First-principles data

Q: What does DFT-PBE give for a neutral vacant N site (Vac_N) (next to 3 In and 3 Sc) in ordered Sc0.75In0.25N (R-3m, rhombohedral) (32 atoms per supercell, pure elements as reference) (remark: doubtful: it includes the strain energy of another functional's geometry)?
A: The formation enthalpy is 2.23 eV.